First-principles data

Compound; Symmetry; System; Functional; Remark; Result
atomic boron adsorbed on ruthenium (0001) with boron preadsorbed at 23.9 atoms/nm²; -; 1.59 nm² surface supercell; rev-vdW-DF2; "this method missed its lab check on clean surfaces; the search may have missed a lower arrangement of the layer"; E_form using BH3 gas and H2 gas as references -1.42 eV
B at the Ir/TaN coincidence phase boundary, (111) plane of Ir against the N-terminated (0001) plane of WC-type TaN; -; areal solute density 1/1.02 nm⁻², commensurate 16:13 surface cells, θ = 13.9°, ε(TaN) = 2.7%, 2.7%; RPBE; "the same calculation in r2SCAN missed its lab check; an idealized interface, with no sites tried inside the TaN; the fracture surfaces are metastable"; change in Griffith work of interfacial separation per solute atom (Rice-Wang, negative if embrittling), solute on the TaN fracture surface -0.15 eV
unsupported (011) nanosheet comprising 8 cationic layers of m-Hf0.5Zr0.5O2 (P21/c); -; Hf and Zr ordered in alternating planes, 1 × (O → 2 Cl) per face per 38 Å² surface cell; r2SCAN+rVV10; not checked against measurements; "out-of-plane distance between metal-ion layers 1 and 2, numbered from the termination with the higher vacuum level 1.475 Å; out-of-plane distance between metal-ion layers 2 and 3, numbered from the termination with the higher vacuum level 2.162 Å; out-of-plane distance between metal-ion layers 3 and 4, numbered from the termination with the higher vacuum level 1.530 Å; out-of-plane distance between metal-ion layers 4 and 5, numbered from the termination with the higher vacuum level 2.160 Å; out-of-plane distance between metal-ion layers 5 and 6, numbered from the termination with the higher vacuum level 1.533 Å; out-of-plane distance between metal-ion layers 6 and 7, numbered from the termination with the higher vacuum level 2.157 Å"
amorphous In-Ga-Zn oxide (In:Ga:Zn = 1:3:2); -; "O atom (bonded to 2 Ga and 1 Zn; 3.74 Å from the defect) at interstitial H (charge -1; as a hydroxyl; nearest metals Zn at 2.3 Å, Zn at 2.4 Å, Ga at 2.6 Å, In at 2.6 Å and In at 3.0 Å)"; DFT (r2SCAN); "not checked against measurements; a learned potential made the glass; metals trap two of the electrons, and in HSE06 such forms are almost never as stable as charge +1; without the cell's charged background, about 0.2 eV higher per unit of positive charge; with the core hole its sign may differ"; "O 1s binding energy shift without final-state effects, relative to the O average in the defect-free film -0.02 eV; initial-state O 1s core-level shift (CLS) from the same atom's binding energy in the pristine structure 0.00 eV"
polar orthorhombic Hf0.5Zr0.5O2 (space group Pca2_1) with 12.5% of the cations replaced by Gd and 6.25% of the anions replaced by F; -; zero stress, single Hf14Zr14Gd4O60F4 SQS, lowest-energy unconstrained switching path found, 32 f.u. reversed; DFT (r2SCAN); "not checked against measurements; may be too low"; polarization switching barrier 44.0 meV per formula unit
Sb in place of one Si atom in the top plane of the Si-terminated hexagonal MoSi2(10-11) surface; -; -; RPBE on rescaled rev-vdW-DF2 geometries; the same calculation in rev-vdW-DF2 missed its lab check on pure metals; "Sb-on-Si defect formation energy E_f (chemical potentials: gas-phase SbH3 − 3/2 H2 for Sb, elemental solid for Si) -1.65 eV; E_seg (vs. equivalent site 4.5 Å deep, negative when this site is preferred) -2.83 eV"
parallel-plate capacitor of wurtzite-type Al0.67Sc0.33N(0001) with both W(110) plates grounded; -; 8 cation planes thick, ordered alloy with zigzag chains of the rarer cation, bcc W strained to fit the film, abrupt single-domain model, with 1/3 N removed for each outermost cation at its top interface, polarized away from the top interface; r2SCAN+rVV10; not checked against measurements; out-of-plane electric field Ez inside the film (negative if antiparallel to P) 3.0 MV/cm
ZnTe; F-43m; Si on Te's site, charge -2, no free-carrier scattering, 1e20 defects/cm³; r2SCAN + T-matrix and Boltzmann transport; "this method missed its lab check on dopants that give free carriers; the defect's scattering is probably a little low; the change in the bonds probably reaches beyond the atoms calculated"; κ_lat at room temperature with the defect modeled as a pure force-constant perturbation 15.2 W/m·K
elementary step SiCl3I* → SiCl3* + I* at the Co/Si-terminated (110) surface of CoSi2; -; -; optB88-vdW//rev-vdW-DF2; not checked against measurements; ΔEr (each adsorbed species calculated separately) -1.16 eV
amorphous In-Ga oxide (In:Ga = 3:1); -; O atom (bonded to 3 In at 2.05 to 2.13 Å), defect-free, quenched sample 8; r2SCAN with semicore states; "such values missed their lab check; a learned potential made the glass"; ¹⁷O QCC (C_Q) 5.32 MHz
quartz (silica); P3_221; C–Al defect pair (CSi–AlSi), net magnetization 2 μB (q = +1), 1 μB (q = 0); HISS; such values missed their lab check; "photon energy of vertical emission on electron capture at charge +1, if radiative 6.16 eV; E_opt (vertical), hole photoionization to the valence band from charge +1 2.81 eV"
wurtzite AlN; P63mc; Ti on Al's site, net spin 1 μB at charge 0 and 2 μB at charge -1; HISS; such barriers missed their lab check, and real ones can be far lower; "ΔEb for electron capture, q = 0 (classical, from potential energy curves along the configuration coordinate) 0.06 eV; electron capture barrier from Marcus theory (initial charge state 0) 0.05 eV"
intact Si-Si bond near the interface of SiO2 atop strain-relaxed Si0.75Ge0.25(001); -; 0.5 Å into the Si0.75Ge0.25 from interface 1, at a site bonded to 1 Ge + 1 O + 2 Si; hybrid DFT (HSE06); one site in one model; "net magnetic moment (spin only) in charge state 0 0.00 μ_B; shortest distance across the site, Si-Si (charge state 0) 2.32 Å"
vacuum-separated Hf0.5Zr0.5O2 (001) slab containing 6 cation planes and constructed from the non-centrosymmetric orthorhombic structure (space group Pca2_1); -; polar along c, Hf and Zr alternating plane by plane, 1×2 supercell, 2 OH⁻ added to the positive end and 2 H⁺ added to the negative end of the polarization, 2 Dy replacing Hf and 1 missing O per 53 Å² cell, dopants placed in the outermost cation layer at the negative end; r2SCAN+rVV10; "not checked against measurements; includes a lasting rearrangement of the host"; solution energy per Dy, taking up bixbyite Dy2O3 and giving off monoclinic HfO2 -0.401 eV per Dy
(V_O + H) near the interface of amorphous SiO2 with overlying monoclinic HfO2(001); -; distance to interface 1 = 0.7 Å, in m-HfO2; hybrid DFT (HSE06); "one site in one model; the defect moves or rebonds away from this site; its rebonding leaves an atom further out short of a bond; includes a wider rearrangement of the stack; not checked against measurements"; "binding energy of H relative to a free H atom (positive if bound), charge state 0 before and after binding 3.06 eV; binding energy of H relative to a free H atom (positive if bound), charge state -1 before and after binding 3.57 eV; binding energy (positive if bound) relative to a free H atom (Fermi level at the CBM of monoclinic HfO2) 3.08 eV"
the reactant complex of the gas-phase ligand exchange MoHCl4 + BH3 → MoH2Cl3 + BH2Cl; -; doublet; ωB97X-V; -; "bond length d_Mo–B of the additional bond between the two reacting species 2.43 Å; Mo–B Mayer BO (additional inter-reactant bond) 0.45; bond length d_H–B of the additional bond between the two reacting species 1.35 Å; H–B Mayer BO (additional inter-reactant bond) 0.39; sum of Hirshfeld atomic charges Σq over the fragment from reactant 1 0.19 e; summed atomic spin populations Σρ_spin of the reactant 1 fragment 0.99"
protonolysis reaction Ga(C2H5)2F(g) + HF(g) → Ga(C2H5)F2(g) + C2H6(g); -; -; r2SCAN-D4//ωB97X-D3(BJ); the same calculation in ωB97M-V missed its lab check on activation energies; enthalpy of the singlet transition state relative to the separated reactants at 298 K 5.1 kJ/mol
h-boron nitride; -; vacancy–Si defect pair (VN–SiB), at the measured lattice, charge -1, spin 1/2, about C2 symmetry, nucleus: B with 3 N at 1.43 to 1.47 Å, 3.02 Å from the atom with the most spin, mean of 2 alike; hybrid DFT (HSE06); in a test radical the isotropic part was over 25% off the all-electron value; "isotropic ¹¹B hyperfine coupling constant 2.71 MHz; ¹¹B anisotropic hyperfine constant b (A∥ = a + 2b) 0.59 MHz"
GaSb (F-43m) at 6.25% Sn occupancy of the Ga site (1.1×10²¹ Sn atoms per cm³); -; neutral dopants in a periodic supercell, lattice constants fixed at the undoped r2SCAN+rVV10 values, without SOC; TASK on r2SCAN geometries; not checked against measurements; dopant scattering strength for electrons 0.17 eV from the band edge at scattering vector 1.03 Å⁻¹, as rms matrix element times cell volume 68 eV Å³
unfunctionalized GaN(10-10); -; ordered monolayer of the thiol C6H5F9S (R-SH → RS* + H*, R = 1H,1H,2H,2H-perfluorohexyl, H* on a surface anion), 2.43 molecules/nm², 2 per cell; r2SCAN+rVV10 on rev-vdW-DF2 geometries; not checked against measurements; SAM formation energy per molecule vs the unfunctionalized surface and gas-phase precursor (negative if exothermic) -3.38 eV
WO3 in non-crystalline form; -; reaction W-O + NH3 → W-NH2 + H-O of one molecule with one W-O bond, at one 1.7 Å bond picked as typical, with the attacked W bonded to 5 O, and the leaving O to 1 W, at the transition state; r2SCAN+rVV10; "a learned potential made the glass; its cells are open ones, with large voids; the attacked bond doesn't fully break"; "imaginary-mode wavenumber with the rest of the host held rigid 927 cm^-1; distance between the attacked W and the leaving O 1.83 Å; distance between the attacked W and the N of the molecule 2.17 Å; separation between the incoming molecule's N and the transferred H 1.51 Å; internuclear distance r from the migrating H to the leaving-group O 1.09 Å"
alpha-niobium dioxide; -; substitutional P impurity at the O site (PO), occupying 16f with 3 Nb neighbours at an average 2.04 Å; r2SCAN with HSE06 band edges; "a charge may not be stable; the carriers probably lie mostly on the host's atoms; this method missed its lab check"; "ε(0/+) − Ev 0.96 eV; Ec − ε(0/+) 0.54 eV"
adsorbed H2 on Al-terminated Al3Ti(110) carrying 21.4 pre-adsorbed H per nm²; -; 1.4 nm² surface supercell; optB88-vdW//rev-vdW-DF2; the same calculation in rev-vdW-DF2 missed its lab check on clean surfaces; "adsorption energy E_ads (negative = bound) -0.10 eV; change in E_ads with respect to the pristine surface (positive = less strongly bound) -0.03 eV"
initial TS of Ti–N bond breaking in TiF3–NH2 (cluster model of oxidised TiN_x surface) by H3PO4 in aqueous solution; -; "3 further explicit waters, etchant at 1 mol/L, a path on which the metal first binds the new group; at this point: Ti-O forms"; B3LYP-D4/C-PCM; -; "titanium–nitrogen separation along the bond to the leaving group 2.154 Å; modulus of the imaginary frequency ωi 43 cm^-1; internuclear distance of the nascent Ti–O bond 3.249 Å; angle of the bond being formed to the leaving-group bond 63 deg"
B at an Ta site in a-Ru37Ta37N26; -; mean across local environments, one per site; PBEsol on r2SCAN geometries; "not checked against measurements; a learned potential made the glass; only 2 sites gave a value"; E_sub (vs. bulk B and bulk Ta) 2.19 eV
Pbcn-phase Hf0.5Zr0.5O2 with Zn and W substituting 6.25% and 6.25% of the cations, respectively; -; fully relaxed, single Hf14Zr14Zn2W2O64 SQS; r2SCAN+rVV10; not checked against measurements; ΔE relative to the polar Pca2_1 phase 58.3 meV per formula unit
theta-Al2O3; C2/m; vacancy of O next to a vacancy of O, charge +1, spin 1/2, on the O site with 3 Al at a mean 1.83 Å and the O site with 3 Al at a mean 1.79 Å, about C1 symmetry, nucleus: Al with 5 O at 1.84 to 1.98 Å, 3.32 Å from the atom with the most spin; PBEsol on HSE06 geometries; "this charge is never the stable one; the isotropic part lacks core polarization"; "a_iso(²⁷Al) 86.7 MHz; ²⁷Al dipolar hyperfine coupling b (A∥ = a_iso + 2b) 7.47 MHz"
amorphous In-Ga-Zn oxide (In:Ga:Zn = 4:1:1); -; "Ga atom (neighbours O at 1.80, 1.85 and 1.89 Å; H at 1.64 Å; nearest metal In at 3.36 Å; 1.64 Å from the defect) at interstitial H (charge -1; as H on metal; nearest metals Ga at 1.6 Å, In at 2.0 Å, In at 3.1 Å, In at 3.3 Å and In at 3.4 Å)"; r2SCAN ΔSCF; "not checked against measurements; a learned potential made the glass; usually not the lowest form at this charge; includes a lasting rearrangement of the glass; without the cell's charged background, about 0.2 eV higher per unit of positive charge"; Ga 2p core-level binding energy shift relative to the Ga average in the defect-free film 0.07 eV
zinc-blende InP; F-43m; S on P's site next to interstitial H, in its lowest form at each charge; DFT (r2SCAN); the pair may not be bound; "lowest diagonal component of the elastic dipole tensor in its principal axes, for charge state +2 and a Fermi level at the valence band edge (positive if it swells the crystal) 6.7 eV; elastic dipole tensor, middle principal component, q = +2, EF at VBM, positive if the defect expands the lattice 7.0 eV; highest principal component of the elastic dipole tensor, P_max (charge state +2, Fermi level at the valence band maximum, positive for expansion of the host) 9.7 eV"
zinc-blende ZnS; F-43m; interstitial As; G0W0 from r2SCAN + r2SCAN relaxation energies; "a lower state may be missing; an unsure finite-size correction; may be too deep; a charge may not be stable; the host's gap may be too narrow; the guest may have taken a host atom's site; not converged with the cell's size; not checked against measurements"; ε(2+/3+) − Ev 0.88 eV
beta-gallium oxide; -; substitutional Ti impurity at the Ga site (TiGa), charge 0, spin 1/2, on the Ga site with 6 O at a mean 2.00 Å, about Cs symmetry, nucleus: O with 2 Ga at 1.84 Å and 1 Ti at 1.96 Å, 1.96 Å from the atom with the most spin; DD-PBE0 on HSE06 geometries; -; "isotropic part of the ¹⁷O hyperfine tensor 3.93 MHz; electron–nuclear dipolar coupling constant T for ¹⁷O (A∥ = A_iso + 2T) 0.59 MHz; CQ(¹⁷O) 5.13 MHz; atomic spin population (Voronoi partitioning) -0.004 electrons"
Br elimination from adsorbed SiBrCl2 to adsorbed SiCl2 on Si-terminated ZrSi2(021) (lattice axes c < a < b); -; -; optB88-vdW//rev-vdW-DF2; the same calculation in rev-vdW-DF2 missed its lab check; energy barrier for the surface reaction from the adsorbed initial state 0.36 eV